DFT results

When WS2 in P63/mmc (+2% biaxial strain in the (0001) plane) is calculated with GFN1-xTB (tight binding), the E(ε) − E(0) is 9.752 meV/atom and the ⟨σ_∥⟩ (tension positive) is 4.450 GPa.

We ran PBE on AlSc2As3 in P-6m2 (remark: doubtful: it includes the strain energy of another functional's geometry) and found that its formation energy from the elements is -0.85 eV per atom.

When TaTiS4 in P-3m1 is calculated with rev-vdW-DF2, the lowest Γ-point phonon frequency excluding acoustic modes (imaginary reported as negative) is 36.19 cm⁻¹.

We ran PET-OMat-S (machine-learned potential) on NiIrTi2Si4 in Pm and found that its formation energy from the elements is -0.46 eV per atom.

We ran PBEsol on Mg4H7F in Amm2 (uniaxially strained by -0.5% along [010]) and found that its E(ε) − E(0) is 0.119 meV/atom and its tension-positive uniaxial stress is -0.504 GPa.

We ran PBEsol on alpha-Si3N4 in P31c (-1.5% strain along [11-20], no Poisson relaxation) and found that its direction-averaged hole mass m_h (harmonic mean) is 1.404 mₑ and its tension-positive uniaxial stress is -6.168 GPa.

We ran PBEsol on an atomically thin sheet of GaTlTe2 (-1.5% in-plane uniaxial strain perpendicular to the shortest lattice vector) and found that its E(ε) − E(0) is 1.308 meV/atom and its in-plane uniaxial stress (+ tensile, − compressive) is -0.687 N/m.

We ran r²SCAN on ordered Sc0.25Ga0.25Al0.5N in Pm (ε_biax = +4.5% in the (010) plane) (remark: doubtful) and found that its direction-averaged hole mass m_h (harmonic mean) is 1.259 mₑ.

We ran PET-OMat-S (machine-learned potential) on Ru3Mo2 in R-3m and found that its formation energy from the elements is 0.13 eV per atom.

We ran rev-vdW-DF2 on Ge2SbPTe5 in P3m1 and found that its V/N is 28.1 Å^3/atom.

When a sheet of Al2Te3 is calculated with r²SCAN, the conduction band minimum below the vacuum level is 5.53 eV.

When Ti2PbSrO6 in P4/mmm (+2.25% equibiaxial strain in (001), other strain components zero) is calculated with PBEsol, the lowest Γ-point phonon frequency excluding acoustic modes (imaginary reported as negative) is -216.6 cm⁻¹.

When WSi2 in Fm-3m is calculated with rSCAN, the DOS within ~0.2 eV of E_F is 0.776 states/eV per atom and the ⟨v_F⟩ is 4.828 10⁵ m/s.

When Al2NP in P3m1 (ε_biax = +2% in the (0001) plane) is calculated with PBEsol+D3(BJ), the V/N is 15.2 Å^3/atom.

We ran PBEsol on Mg2ZnSi2 in P2/c and found that its V/N is 18.7 Å^3/atom.

We ran PBE on hcp Ir (+3% equibiaxial strain in (11-20), other strain components zero) and found that its DOS within ~0.2 eV of E_F is 1.353 states/eV per atom, its E(ε) − E(0) is 61.34 meV/atom and its ⟨σ_∥⟩ (tension positive) is 20.62 GPa.